Simulation summary

r2SCAN+rVV10 gives a Bi_Ti center (11-fold site) in titanium [P6/mmm] (1 out of 36) a density of states within about 0.4 eV of the Fermi level of 1.058 states/eV per atom.
PBEsol+DMFT gives TaCrAlC [P6_3mc] a theoretical band gap of 0.00 eV.
r2SCAN+D3(BJ)-ATM gives Cu2ZrS3 [C2/m] a mean electron effective mass of 0.81 electron masses.
SG4 gives CsRbMgFeH6 [P3m1] a transverse speed of sound in a polycrystal of 2.007 km/s and an elastic Debye temperature of 266.4 K.
DFT-PBEsol predicts that Te substituting for As (next to 3 B and 1 In) in InB5P3As3 [Cm] (1 in 9) has a density of states within about 0.4 eV of the Fermi level of 0.173 states/eV per atom.
DFT-PBEsol predicts that a Pt_Mg center in magnesium ditantalate [P4_2/mnm] (1 out of 4) has a substitution energy of 6.97 eV.
DFT-HSE06 predicts that a (100) film of RuZn3 (about 7 Å thick, with Cd for the outermost Zn) has a theoretical band gap of 0.00 eV.
DFT-r2SCAN predicts that Mn2Pt6Ni [Fmmm] (remark: not the ground state) has a formation energy of -0.41 eV per atom.
DFT-PBEsol predicts that Ga3B15P16O2 [P3] (far configuration) has a density of states within about 0.4 eV of the Fermi level of 0.104 states/eV per atom.
WC gives the (100) SrCuGa2Al surface [I-4m2] (thickness t = 10.5 Å) a density of states within about 0.2 eV of the Fermi level of 0.491 states/eV per atom.
DFT-HSE06 predicts that the (100) Ti4MoIr3 surface [I4/mmm] (thickness t = 6.6 Å) has a density of states within about 0.2 eV of the Fermi level of 0.511 states/eV per atom.
DFT-HSE06 predicts that a neutral Sc-on-P antisite in Sc2Rh5P2 [P4/mmm] (36-atom cell) has a density of states within about 0.4 eV of the Fermi level of 0.381 states/eV per atom.